Simulation summary

We ran r2SCAN on Cu4SiGeS6 (Cm, monoclinic) (remark: without LO-TO splitting) and found that its highest Γ-point phonon frequency is 537 cm-1. We ran PBEsol on CuAu2NiIn (P3m1, trigonal) (remark: without LO-TO splitting) and found that its highest Γ-point phonon frequency is 213 cm-1. When Nb2O2IBr3 (P1) is calculated with HSE06+D3(BJ) (remark: without LO-TO splitting), the highest Γ-point phonon frequency is 535 cm-1. We ran PET-OMAD-S (machine-learned potential) on orthorhombic WP (remark: without LO-TO splitting) and found that its highest Γ-point phonon frequency is 424 cm-1.